{"compound": "Ca₂Rh₂Zn₃", "space_group": "No. 12", "method": "r2SCAN meta-GGA", "⟨q_Bader⟩(Ca) [e]": 1.35, "⟨q_Bader⟩(Rh) [e]": -1.21, "⟨q_Bader⟩(Zn) [e]": -0.09}
{"compound": "Ca₅Bi₃", "space_group": "No. 193", "method": "r2SCAN+rVV10", "PDOS(EF) of calcium 3d orbitals per eV per atom of Ca": 0.096, "PDOS(EF) of bismuth 6s orbitals per eV per atom of Bi": 0.004, "PDOS(EF) of bismuth 6p orbitals per eV per atom of Bi": 0.030}
{"compound": "K₃USb₃Se₈", "space_group": "No. 166", "method": "r2SCAN+rVV10", "magnetic moment [μB per atom]": 0.00}
{"compound": "Fe6Ni5Pd", "space_group": "Cmmm", "method": "r2SCAN meta-GGA", "m(Pd) [μ_B]": 0.32}
{"compound": "Zr₃VFe₄", "space_group": "No. 123", "method": "r2SCAN meta-GGA", "imaginary part of the interband dielectric function at 3 eV": 17, "imaginary part of the interband dielectric function at 5 eV": 11}
{"compound": "GaAl₄", "space_group": "No. 166", "method": "r2SCAN meta-GGA", "imaginary part of the interband dielectric function at 3 eV": 6.5, "imaginary part of the interband dielectric function at 5 eV": 1.2}
{"compound": "InGa₃", "space_group": "No. 225", "method": "r2SCAN meta-GGA", "ωp [eV]": 10.61, "rms band velocity at the Fermi level [×10⁵ m/s]": 14.6, "ρ·λ [×10⁻¹⁶ Ω m²]": 6.68}
{"compound": "Nb₄RhIr₃", "space_group": "No. 47", "method": "r2SCAN meta-GGA", "E_f [eV/atom]": -0.56}
{"compound": "YCd₂SbO₆", "space_group": "No. 146", "method": "r2SCAN meta-GGA", "convex hull distance ΔE_hull [meV per atom]": 6, "cohesion energy [eV/atom]": 4.67, "crystallographic density Dx [g/cm3]": 6.70, "formation energy per atom including spin-orbit coupling [eV/atom]": -2.081}
{"compound": "C₁₃H₁₈N₂O₇", "space_group": "No. 1", "method": "r2SCAN+rVV10", "number of electrons in occupied 2p states per C atom": 2.6, "VBM-referenced center of mass of the occupied C 2p partial DOS [eV]": -5.21, "number of electrons in occupied 1s states per H atom": 0.7, "VBM-referenced center of mass of the occupied H 1s partial DOS [eV]": -5.25, "number of electrons in occupied 2p states per O atom": 4.6, "VBM-referenced center of mass of the occupied O 2p partial DOS [eV]": -3.24}
{"compound": "C₁₀H₁₄NO₅P", "space_group": "No. 4", "method": "r2SCAN+rVV10 shifted to the HSE06 gap", "static refractive index n(0)": 1.66, "high-frequency dielectric constant": 2.75, "n(589 nm)": 1.69, "zero-frequency electronic birefringence Δn(0)": 0.095, "optical birefringence at 589 nm": 0.106, "Abbe number": 36}
{"compound": "BaFe₂OS₂", "space_group": "No. 59", "method": "r2SCAN meta-GGA", "magnitude of the S quadrupole coupling constant [MHz]": 6.09, "highest ν_NQR(S) [MHz]": 3.25}